formula & space group & system & method & result \\
\hline
RbBe$_4$As$_3$ & No. 12 & - & DFT-PBEsol & lattice constant a 6.577 Å; lattice constant b 3.799 Å; lattice constant c 11.53 Å; density 4.066 g/cm³; mean distance to the nearest neighbour 2.369 Å; mean distance from As to its 4 nearest neighbours 2.292 Å \\
PbSi$_2$C$_3$ & No. 156 & point defect $\mathrm{P_{Si}}$ (site 1 of 4), 1 of 12 replaced & DFT (r2SCAN) & lattice constant a 3.276 Å; lattice constant c 16.44 Å; mean distance from the doped site to its 4 nearest neighbours 1.881 Å; change in volume per atom -0.439 % \\
epsilon-diiron nitride & No. 162 & point defect $\mathrm{O_{N}}$ (site 1 of 2), 1 of 9 replaced & DFT (r2SCAN) & lattice constant a 4.952 Å; lattice constant c 4.466 Å; mean distance from the doped site to its 6 nearest neighbours 2.075 Å; change in volume per atom 0.789 % \\
Ru$_5$CoAl$_6$ & No. 123 & - & DFT (r2SCAN) & lattice constant a 4.176 Å; lattice constant c 8.925 Å \\